Compound & Space group & System & Method & Remark & E_f [eV] \\
\hline
orthorhombic Mg8Au3Bi2 & Cmmm, #65 & Va_Mg^{0} defect (11-fold site), 26-atom supercell, referenced to the pure elements & HSE & doubtful: it includes the strain energy of another functional's geometry & 1.39 \\
La2Pd4GaAl3 & C222 & neutral H interstitial, 30-atom cell, from the pure elements & GGA-PBEsol & - & -0.24 \\
triclinic Zr8ZnN4 & P-1, #2 & Va_Zr^{0} defect (site 1 of 2), 26-atom supercell, referenced to the pure elements & r²SCAN+SOC & doubtful: it includes the strain energy of another functional's geometry & 3.29 \\
trigonal Hf2TaSe3Te3 & P3m1, #156 & Te_i^{0} defect, 36-atom supercell, referenced to the pure elements & HSE06+D3(BJ) & doubtful: it includes the strain energy of another functional's geometry & 0.71 \\
triclinic ordered Sn0.4375Si0.0625Ge0.5 & P1, #1 & Va_Ge^{0} defect (site 6 of 8), 32-atom supercell, referenced to the pure elements & HSE & doubtful: it includes the strain energy of another functional's geometry & 2.52 \\
orthorhombic Tl3FeCl5 & Fmmm, #69 & Va_Tl^{0} defect (14-fold site), 36-atom supercell, referenced to the pure elements & DFT-LDA & doubtful: it includes the strain energy of another functional's geometry & 0.90 \\
monoclinic Ge9Si5 & Cm, #8 & Si_i^{0} defect, supercell of 42 atoms, under silicon-rich conditions & DFT-LDA & doubtful: it includes the strain energy of another functional's geometry & 3.41 \\
monoclinic Cd5HgS3Se3 & Cm, #8 & Va_Se^{0} defect (site 3 of 3), 36-atom supercell, referenced to the pure elements & HSE & - & 3.10 \\
triclinic Zr2Ti2Se5Te3 & P1, #1 & Va_Zr^{0} defect (next to 4 Se and 2 Te), 36-atom supercell, referenced to the pure elements & r²SCAN+D3(BJ) & doubtful: it includes the strain energy of another functional's geometry & 5.60 \\
trigonal In5AlAs6 & P31m, #157 & Va_In^{0} defect (site 1 of 2), 36-atom supercell, referenced to the pure elements & DFT-LDA & doubtful: it includes the strain energy of another functional's geometry & 3.52 \\
triclinic CdSnO2 & P1, #1 & Va_O^{0} defect (next to 3 Cd and 1 Sn), 24-atom supercell, referenced to the pure elements & SevenNet-l3i5+D3(BJ) (machine-learned potential) & - & 2.41 \\
rhombohedral ordered Si0.5Ge0.5 & R3, #146 & Va_Ge^{0} defect (site 3 of 4), supercell of 48 atoms, under silicon-rich conditions & DFT-LDA & doubtful: it includes the strain energy of another functional's geometry & 2.79 \\
Sr2CaPd4Sb3 & P-4m2 & neutral Pd vacancy (site 3 of 3), 30-atom cell, from the pure elements & PET-OMat-S (machine-learned potential) & - & 0.96 \\
monoclinic BaSrTiSe4 & P21/m, #11 & Va_Ti^{0} defect, 28-atom supercell, referenced to the pure elements & GGA-PBEsol & - & 5.16 \\
monoclinic ordered Cd0.8Zn0.2Te & Cm, #8 & Va_Te^{0} defect (site 1 of 5), 30-atom supercell, referenced to the pure elements & HSE & doubtful: it includes the strain energy of another functional's geometry & 2.85 \\
triclinic SrAs2S4 & P1, #1 & Cu_i^{0} defect, 35-atom supercell, referenced to the pure elements & MACE-MPA-0 (machine-learned potential) & - & -0.15 \\
tetragonal LaScRhSi2 & I-4m2, #119 & Rh_Sc^{0} defect, 25-atom supercell, referenced to the pure elements & SevenNet-0 (machine-learned potential) & - & -0.61 \\
tetragonal Pt9AgCu2 & P4/mmm, #123 & Ag_Pt^{0} defect (site 4 of 4), 48-atom supercell, referenced to the pure elements & optPBE-vdW & doubtful: it includes the strain energy of another functional's geometry & 0.39 \\
monoclinic Ga2Al4P3Sb3 & Pm, #6 & Al_Sb^{0} defect (next to 4 Al), 48-atom supercell, referenced to the pure elements & PET-MAD-S 1.6 (machine-learned potential) & - & 2.24 \\
tetragonal PtPdNi2 & P4/mmm, #123 & Va_Ni^{0} defect, 32-atom supercell, referenced to the pure elements & r²SCAN & doubtful: it includes the strain energy of another functional's geometry & 0.92 \\
orthorhombic RhCo2Ni3Al6 & Amm2, #38 & Co_Al^{0} defect (next to 6 Al, 4 Co, 2 Ni and 2 Rh), 24-atom supercell, referenced to the pure elements & HSE & doubtful: it includes the strain energy of another functional's geometry & -0.39 \\
triclinic Ca2AlGeAs & P-1, #2 & Va_Al^{0} defect, 30-atom supercell, referenced to the pure elements & PET-OMAD-S (machine-learned potential) & - & 1.57 \\
triclinic MgCu3Zn9 & P-1, #2 & Va_Zn^{0} defect (14-fold site), 26-atom supercell, referenced to the pure elements & N12 & doubtful: it includes the strain energy of another functional's geometry & 0.80 \\
monoclinic MgZn5SSe5 & Pm, #6 & Va_Se^{0} defect (site 3 of 5), 24-atom supercell, referenced to the pure elements & PET-OMAD-S (machine-learned potential) & - & 3.57 \\